{"formula": "MnPdS₂", "sg": "R3̄m, No. 166", "xc": "PET-OMat-S (machine-learned potential)", "bulk modulus K [GPa]": 93}
{"formula": "Co3Ni", "sg": "P4/mmm", "xc": "DFT (LDA)", "magnetic moment per atom [μB/atom]": 1.32}
{"formula": "Mo2Ga3Si", "sg": "Fdd2", "xc": "DFT (PBEsol)", "ΔH_f [eV/atom]": -0.09}
{"formula": "Al5Sb3Se3", "sg": "Pmm2", "case": "+2.4% uniaxial strain along [010]", "xc": "SevenNet-l3i5 (machine-learned potential)", "average volume per atom [Å3/atom]": 29.8}
{"formula": "Ni₃HgAlGa", "sg": "Pmmm, No. 47", "xc": "vdW-DF3-opt1", "DOS near E_F (about ±0.4 eV) [states/eV per atom]": 0.466}
{"formula": "V₃Fe", "sg": "Pm3̄n, No. 223", "case": "at the lattice parameters of V₃Rh", "xc": "DFT (PBEsol)", "remark": "doubtful", "DOS near E_F (about ±0.2 eV) [states/eV per atom]": 0.848}
{"formula": "La₂Cu₂Au₃", "sg": "C2/m, No. 12", "case": "at 2 GPa", "xc": "SG4", "DOS near E_F (about ±0.2 eV) [states/eV per atom]": 0.602}
{"formula": "CaIrPb2", "sg": "Cmcm", "case": "+1% biaxial strain in the (001) plane", "xc": "hybrid DFT (HSE06)", "DOS near E_F (about ±0.2 eV) [states/eV per atom]": 0.400, "strain energy per atom [meV per atom]": 1.074, "average in-plane normal stress (+ tensile, − compressive) [GPa]": 0.757}
{"formula": "AlGaS₂Te", "sg": "P4₃, No. 78", "xc": "PET-MAD-S 1.6 (machine-learned potential)", "bulk modulus K [GPa]": 32}
{"formula": "CaMg2MnSe4", "sg": "Fmmm", "xc": "DFT (r2SCAN)", "remark": "doubtful", "hole effective mass (harmonic mean over directions) [m0]": 0.743}
{"formula": "In₅AlP₂As₄", "sg": "P4mm, No. 99", "case": "+1% [110] uniaxial strain", "xc": "PET-OMat-S (machine-learned potential)", "average volume per atom [Å3/atom]": 22.8}
{"formula": "ReNi7", "sg": "Fm-3m", "xc": "DFT (PBEsol)", "mass density [g cm⁻³]": 11.37, "average nearest-neighbor distance [Å]": 2.489, "lattice parameter a [Å]": 7.039, "average Re-site bond length (12 nearest neighbors) [Å]": 2.489}
{"formula": "Sr₂PbSnO", "sg": "P4/mmm, No. 123", "xc": "MS1", "calculated energy band gap [eV]": 0.00}
{"formula": "Au₂NiSn", "sg": "P4/mmm, No. 123", "xc": "hybrid DFT (HSE06)", "DOS near E_F (about ±0.2 eV) [states/eV per atom]": 0.342, "⟨v_F⟩ [10⁵ m/s]": 9.353, "arithmetic mean of the Voigt and Reuss shear moduli [GPa]": 18.26, "VRH Young's modulus [GPa]": 52.44, "C11 [GPa]": 162.1, "C12 [GPa]": 150.7}
{"formula": "NaPrRuH₆", "sg": "P4₂/mmc, No. 131", "xc": "hybrid DFT (HSE06)", "remark": "doubtful: it includes the strain energy of another functional's geometry", "energy relative to the F4̄3m ordering [meV per atom]": 33.93}
{"formula": "Ti₃Ni₄Ge₂Si₂", "sg": "Immm, No. 71", "xc": "AM05", "DOS near E_F (about ±0.4 eV) [states/eV per atom]": 0.566}